Calculated properties

* SrNi3Zn9 (space group C2/m): DFT (r2SCAN) bare plasma frequency ωpl 4.45 eV, Fermi velocity vF (rms) 5.36 ×10⁵ m/s, ρλ 14.4 ×10⁻¹⁶ Ω m², lowest Drude plasma frequency 4.07 eV, maximum Drude plasma frequency 5.04 eV, ρλ along the most favorable axis 11.9 ×10⁻¹⁶ Ω m²
* PdAg2Au8 (space group C2/m): DFT (r2SCAN) bare plasma frequency ωpl 7.16 eV, Fermi velocity vF (rms) 11.0 ×10⁵ m/s, ρλ 10.8 ×10⁻¹⁶ Ω m², lowest Drude plasma frequency 6.95 eV, maximum Drude plasma frequency 7.30 eV, ρλ along the most favorable axis 10.6 ×10⁻¹⁶ Ω m²
* SrPdAuZn (space group R3m): DFT (r2SCAN) bare plasma frequency ωpl 4.93 eV, Fermi velocity vF (rms) 8.13 ×10⁵ m/s, ρλ 17.6 ×10⁻¹⁶ Ω m², lowest Drude plasma frequency 2.71 eV, maximum Drude plasma frequency 5.72 eV, ρλ along the most favorable axis 13.5 ×10⁻¹⁶ Ω m²
* PtCrO2 (space group R-3m): r2SCAN+U bare plasma frequency ωpl 4.46 eV, Fermi velocity vF (rms) 9.71 ×10⁵ m/s, ρλ 24.5 ×10⁻¹⁶ Ω m², lowest Drude plasma frequency 0.46 eV, maximum Drude plasma frequency 5.45 eV, ρλ along the most favorable axis 16.4 ×10⁻¹⁶ Ω m²